DFT results

Q: What does r²SCAN, harmonic give for CoGa₂V [Pnma]?
A: The lowest zone-center optical phonon frequency from r2SCAN (imaginary modes shown as negative) is 61 1/cm, the r2SCAN maximum zone-center phonon frequency without the nonanalytic correction is 310 1/cm, the lowest cell-doubling phonon frequency (r2SCAN, negative if imaginary) is 50 1/cm, the phonon ω_min (r2SCAN, negative if imaginary, else 0) is 0 1/cm, the highest lattice vibrational frequency from the r2SCAN meta-GGA is 310 1/cm and the average phonon frequency ⟨ω⟩ calculated with r2SCAN is 181 1/cm.

Task: estimate the r2SCAN result for Al₂FePt [P4/mmm] (no spin).
Answer: density 9.84 g/cm^3, cohesion energy 5.02 eV per atom and density of states at the Fermi level 0.169 per eV per atom

Q: What does r2SCAN give for tribarium tungstate [Fm3̄m]?
A: The density is 6.62 g/cm^3, the signed distance to the hull of all other phases (positive above) is 106 meV atom⁻¹ and the cohesion energy is 5.95 eV per atom.

Task: estimate the r2SCAN result for NaLiBeF4 [I-4].
Answer: modulus of rigidity 19 GPa and elastic modulus (E) 47 GPa

Task: estimate the r2SCAN result for CaMgO₆Te₂ [P2₁/c].
Answer: r2SCAN electronic dielectric constant 4.02

Q: What does r²SCAN with independent particles and HSE06's gap, at long wavelengths give for AuPt₂Sb₄YZr₂ [Cc]?
A: The long-wavelength birefringence in the independent-particle approximation is 0.114 and the static refractive index in the independent-particle approximation is 4.90.

Q: What does r2SCAN give for divanadium pentasulfide [P1] (remark: the magnetic order is undecided)?
A: The net spin moment is 0.21 Bohr magnetons per atom.

Q: What does r2SCAN give for B₂C₂LiNa [Pbam]?
A: The mean atomic volume is 8.8 Å3/atom.